Computed values

* Zn2SO in P4/mmm, #123, (110) slab, 9.5 Å thin film: DFT (PBE) (remark: doubtful: it includes the strain energy of another functional's geometry) surface formation energy -0.27 J/m2
* Pb2W in P6_222, #180, (0001) slab, 7.6 Å thin film: DFT (PBE) (remark: doubtful: it includes the strain energy of another functional's geometry) surface formation energy 0.49 J/m2
* W3TaTi2 in P3m1, #156, (11-20) slab, 4.5 Å thin film: DFT (LDA) (remark: doubtful: it includes the strain energy of another functional's geometry) surface formation energy 3.02 J/m2
* Ti in Fm-3m, (110) surface, 5.7 Å film: MACE-MPA-0 (machine-learned potential) surface formation energy 1.82 J/m2 [experiment: Ti (phase not stated): mean surface energy = 1.7 J/m² (high temperature, printed temperature unit doubtful)]
* NaAsF6 in Fm-3m, #225, (001) slab, 12.1 Å thin film: DFT (LDA) (remark: doubtful: it includes the strain energy of another functional's geometry) surface formation energy 0.15 J/m2
* La2Ni2In in P4/mbm, (100) surface, 7.5 Å film: DFT (LDA) (remark: doubtful: it includes the strain energy of another functional's geometry) surface formation energy 1.28 J/m2
* ordered In0.5Al0.5As0.5Sb0.5 in R3m, #160, (11-20) slab, 4.4 Å thin film: PET-OMat-S (machine-learned potential) surface formation energy 0.41 J/m2
* cementite-type Pd3P, (010) slab, 7.4 Å thin film: DFT (PBEsol) surface formation energy 1.49 J/m2
* delafossite PdCoO2 in R-3m, (11-20) surface, 8.4 Å film: DFT (LDA) (remark: doubtful: it includes the strain energy of another functional's geometry) surface formation energy 1.96 J/m2
* Pd3Ir2 in Immm, #71, (001) slab, 20.3 Å thin film: PET-OMat-S (machine-learned potential) surface formation energy 1.63 J/m2
* α-quartz SiO2 in P3_221, #154, (0001) slab, 7.4 Å thin film: DFT (PBE) surface formation energy 2.17 J/m2 [experiment: SiO2 (quartz, P3121): mean surface energy = 0.78 J/m² (powder)]
* AgLi3PCl in R3m, #160, (11-20) slab, 7.1 Å thin film: WC (remark: doubtful: it includes the strain energy of another functional's geometry) surface formation energy 0.33 J/m2